Calculated properties

1. Ni0.5Cu0.5Nb2O6 (No. 60), disordered solid solution: r2SCAN+U energy of mixing 2.2 meV atom⁻¹, mixing enthalpy interaction parameter 0.080 eV per shared site, net magnetic spin moment μ_spin 0.17 μ_B/atom, crystal density 5.62 g/cc, volume in excess of the Vegard's law prediction -0.1 %